Calculated properties

Zn2GeS4 (No. 121) by HSE06 with spin-orbit coupling where it matters, over all directions => electron effective mass 0.33 m_e
La3YSe6 (No. 148) by r2SCAN => electronic permittivity by r2SCAN 5.97